{"compound": "TaW2MoSe8", "space_group": "Cm", "method": "HSE06+D3(BJ)", "density of states within about 0.4 eV of the Fermi level [states/eV per atom]": 0.189}
{"compound": "Hf2Ge", "space_group": "I4/mcm", "method": "r2SCAN", "density of states within about 0.4 eV of the Fermi level [states/eV per atom]": 0.384}
{"compound": "Ba2Sr7", "space_group": "P-3m1", "system": "point defect V_Sr (q = 0) (next to 3 Ba and 5 Sr), 36-atom cell", "method": "r2SCAN+rVV10", "density of states within about 0.4 eV of the Fermi level [states/eV per atom]": 1.455}
{"compound": "MgY2Pd3Al4", "space_group": "P-4m2", "system": "point defect Cu_Pd (8-fold site), 1 in 12", "method": "AM05", "density of states within about 0.4 eV of the Fermi level [states/eV per atom]": 0.586}
{"compound": "WNi2Si3", "space_group": "Pmc21", "method": "optPBE-vdW", "density of states within about 0.4 eV of the Fermi level [states/eV per atom]": 0.274}
{"compound": "copper germanium sulfide (Cu2GeS3)", "space_group": "Imm2", "system": "point defect Pb_Ge, 1 in 5", "method": "vdW-DF2", "density of states within about 0.4 eV of the Fermi level [states/eV per atom]": 0.294}
{"compound": "Ta7Cu6", "space_group": "R-3m", "method": "HSEsol", "density of states within about 0.4 eV of the Fermi level [states/eV per atom]": 0.540}
{"compound": "Ti6VRh5", "space_group": "C2/m", "system": "Ni substituting for Rh (next to 4 Rh, 8 Ti and 2 V), 1 in 15", "method": "PBEsol", "density of states within about 0.4 eV of the Fermi level [states/eV per atom]": 0.908}